{"compound": "Ru2NiZr2Hf", "space_group": "I4mm, tetragonal", "method": "r2SCAN", "density [g/cm³]": 10.19, "mean distance to the nearest neighbour [Å]": 2.775, "lattice constant a [Å]": 4.557, "lattice constant c [Å]": 19.52, "mean distance from Ru to its 8 nearest neighbours [Å]": 2.802, "mean distance from Ni to its 8 nearest neighbours [Å]": 2.797}